Calculated properties

We ran PBE on SiGe [Imm2] and found that its lowest optical phonon at the zone centre (negative if imaginary) is 100.8 cm⁻¹.
We ran PBE on intermetallic Dy4Co3Ga16 [P4/mmm] and found that its formation energy is -0.5 eV/atom.
We ran PBE on Ta5Al2C3 [R-3m] (on the lattice of Hf5Al2C3) and found that its mean distance to the nearest neighbour is 2.413 Å and its mean distance from the Ta site to its first shell of neighbours is 2.270 Å.
We ran PBE on the titanium platinum silicide TiPt6Si6 [P6/mmm] (under an applied pressure of 10 GPa) and found that its magnetic moment is 0.0 μB/atom.
We ran GFN1-xTB (tight binding) on a 2D sheet of MoSSe (in-plane ε_xx = ε_yy = +2%) and found that its energy relative to the unstrained cell is 7.763 meV/atom and its mean in-plane stress, positive in tension is 1.880 N/m.
When a 2D sheet of zirconium vanadium tungsten sulfide Zr2VWS8 is calculated with LDA (remark: not the ground state), the work function is 5.7 eV.
We ran HSEsol on the indium gallium aluminum nitride InGaAl2N4 [P3m1] (-2% equibiaxial strain in (0001)) and found that its calculated smallest direct gap is 2.165 eV.
When a 2D sheet of tungsten molybdenum telluride WMoTe4 (in-plane ε_xx = ε_yy = +1.2%) is calculated with PBE+rVV10L, the hole mass (harmonic mean over directions) is 0.514 m_e.
We ran WC on hafnium(IV) nitride [Fd-3m] and found that its formation energy is -1.7 eV/atom.
When the hafnium zirconium nitride HfZr3N4 [Cmmm] is calculated with PET-OMat-S (machine-learned potential), the shear modulus (Hill average) is 131.4 GPa, the Young's modulus (Hill average) is 333.3 GPa, the Poisson's ratio (Hill average) is 0.268, the longitudinal speed of sound in a polycrystal is 6.876 km/s, the transverse speed of sound in a polycrystal is 3.870 km/s and the elastic Debye temperature is 559.6 K.
We ran PBE on intermetallic NiCoAl [F-43m] (-1.5% equibiaxial strain in (001)) and found that its density is 5.850 g/cm³, its mean distance to the nearest neighbour is 2.372 Å, its shortest distance from Ni to its first shell of neighbours is 2.372 Å, its longest distance from Ni to its first shell of neighbours is 2.372 Å and its strain normal to the (001) plane is 2.178 %.
When tellurium [Pm-3m] (under an applied pressure of 1 GPa) is calculated with PBEsol, the lattice constant a is 3.127 Å, the density is 6.929 g/cm³, the mean distance to the nearest neighbour is 3.127 Å, the shortest distance from Te to its first shell of neighbours is 3.127 Å, the longest distance from Te to its first shell of neighbours is 3.127 Å and the change in volume is -1.604 %. Measurements on Te (hexagonal chains, P3121) at ambient pressure find a density of 6.25 g/cm³ (298 K).
When AlBNAs [P3m1] is calculated with SevenNet-0 (machine-learned potential), the bulk modulus is 141 GPa.
We ran PBE on the titanium tantalum carbide Ti3Ta5C4 [P3m1] (under uniaxial strain of -1.5% in the [0001] direction) (remark: doubtful: the average over energy may be far from the value at the Fermi level itself, and can even change the other way) and found that its density of states within about 0.4 eV of the Fermi level is 0.616 states/eV per atom.
We ran PBE on magnesium metagermanate [R32] (-1.6% equibiaxial strain in (11-20)) (remark: doubtful) and found that its hole mass (harmonic mean over directions) is 2.377 m_e.
When Sn3SSe2 [P-3m1] is calculated with MACE-MPA-0 (machine-learned potential), the volume is 27 Å³/atom.
When the molybdenum niobium sulfide MoNbS4 [P-6m2] ((0001) in-plane biaxial strain of +2.4%, no out-of-plane cell relaxation) is calculated with PBE+D3(BJ), the density of states within about 0.2 eV of the Fermi level is 0.460 states/eV per atom, the energy relative to the unstrained cell is 16.20 meV/atom and the mean in-plane stress, positive in tension is 5.737 GPa.
We ran PBE on intermetallic ZrCo4Ga8 [I4/mmm] and found that its formation energy is -0.3 eV/atom.
We ran SevenNet-l3i5 (machine-learned potential) on intermetallic CoAgBi4 [P2_1/c] and found that its shear modulus (Hill average) is 6.43 GPa, its Young's modulus (Hill average) is 18.47 GPa, its Poisson's ratio (Hill average) is 0.436, its longitudinal speed of sound in a polycrystal is 2.296 km/s, its transverse speed of sound in a polycrystal is 0.774 km/s and its elastic Debye temperature is 88.65 K.
We ran PBE on a 2D sheet of hafnium tantalum selenide HfTaSe4 (in-plane ε_xx = ε_yy = +1.5%) and found that its lowest optical phonon at the zone centre (negative if imaginary) is 59.81 cm⁻¹.
We ran r²SCAN on SnGe [F-43m] (remark: doubtful) and found that its density of states within about 0.2 eV of the Fermi level is 0.014 states/eV per atom.
When Y2CoTiO6 [P4/mmm] is calculated with PBEsol, the density of states within about 0.2 eV of the Fermi level is 0.164 states/eV per atom and the largest spin moment on one atom is 0.718 μB.
When the zirconium hafnium oxide Zr3HfO8 [P-4m2] (+2.25% equibiaxial strain in (001)) is calculated with MACE-MPA-0 (machine-learned potential), the lowest optical phonon at the zone centre (negative if imaginary) is -76.22 cm⁻¹.
When a 2D sheet of aluminum nitride (in-plane ε_xx = ε_yy = -1.6%) is calculated with rev-vdW-DF2, the energy relative to the unstrained cell is 15.02 meV/atom and the mean in-plane stress, positive in tension is -3.667 N/m.
When TaO2 [Pa-3] (on the lattice of RuO2) is calculated with r²SCAN, the mean distance to the nearest neighbour is 1.981 Å and the mean distance from the Ta site to its 6 nearest neighbours is 1.981 Å.
When GeSi2O6 [C2] (under uniaxial strain of +2.4% in the [001] direction) is calculated with PBE (remark: doubtful), the hole mass (harmonic mean over directions) is 3.943 m_e.
We ran MS2 on Ga2NP [P3m1] and found that its density of states within about 0.2 eV of the Fermi level is 0.069 states/eV per atom.
We ran EAM (force field) on intermetallic CoAg3Cu2 [P4mm] and found that its bulk modulus is 119 GPa.
When LuAP [R32] is calculated with PBEsol, the calculated band gap is 4.4 eV.
When Y2Ti2O3S3 [P-4m2] (under an applied pressure of 7.5 GPa) is calculated with PBE, the magnetic moment is 0.1 μB/atom.
We ran PBEsol on the cadmium nickel oxide CdNi3O4 [Pm-3m] (under uniaxial strain of +0.5% in the [111] direction) and found that its lattice constant a is 4.297 Å, its density is 7.378 g/cm³, its mean distance to the nearest neighbour is 2.148 Å, its shortest distance from Ni to its first shell of neighbours is 2.148 Å, its longest distance from Ni to its first shell of neighbours is 2.148 Å and its mean transverse strain is -0.205 %.
We ran PBE+U on RbNiGe3O8 [C2] and found that its largest spin moment on one atom is 2.130 μB.